We ran MGGAC on monoclinic Ca2Sn4BiSb3 (Pm) (under 8 GPa pressure) (remark: doubtful) and found that its density of states within about 0.2 eV of the Fermi energy is 0.335 states/eV per atom.

We ran r2SCAN on orthorhombic Ti5Zn3 (Cmmm) (at the lattice parameters of Ti5Al3) and found that its density of states within about 0.2 eV of the Fermi energy is 1.115 states/eV per atom.

When Cr2InTaO6 (R3) is calculated with PBEsol+SOC, the density of states within about 0.2 eV of the Fermi energy is 0.384 states/eV per atom, the maximum local spin moment is 3.663 μB and the maximum absolute site-resolved orbital moment m_orb is 0.051 μB.

When monoclinic Ag2InBi2 (P2_1/m) is calculated with WC (remark: doubtful), the density of states within about 0.2 eV of the Fermi energy is 0.432 states/eV per atom.

We ran LDA on rhombohedral Zr3S2SeTe3 (R3) and found that its density of states within about 0.2 eV of the Fermi energy is 0.216 states/eV per atom.

We ran r2SCAN on tetragonal Ti2Nb2IrCu (P4/mmm) (at the lattice parameters of Zr2Ti2IrCu) and found that its density of states within about 0.2 eV of the Fermi energy is 1.063 states/eV per atom.

When orthorhombic Ag4In3Sb (Cmmm) is calculated with r2SCAN (remark: doubtful), the density of states within about 0.2 eV of the Fermi energy is 0.392 states/eV per atom.

We ran OFR2 on orthorhombic PdSn4 (Ccce) (biaxially strained by +2% in the (001) plane) (remark: doubtful) and found that its density of states within about 0.2 eV of the Fermi energy is 0.368 states/eV per atom.

We ran LDA on TiTaNb3 (Fmm2) (on the lattice of TiTaW3) and found that its density of states within about 0.2 eV of the Fermi energy is 1.498 states/eV per atom.

We ran LDA on Ca3Ag2Ga (P4/mmm) and found that its density of states within about 0.2 eV of the Fermi energy is 0.619 states/eV per atom.

We ran PBEsol on hexagonal TaNiGa (P-62m) (biaxially strained by +2% in the (0001) plane) and found that its density of states within about 0.2 eV of the Fermi energy is 0.539 states/eV per atom, its E_strain is 7.113 meV/atom and its mean in-plane stress σ_∥ (positive = tensile) is 3.736 GPa.

When Pt3Ni2 (P-1) (no spin) is calculated with PBEsol, the density of states within about 0.2 eV of the Fermi energy is 2.132 states/eV per atom and the E − E(FM start) is 31.12 meV per Ni atom.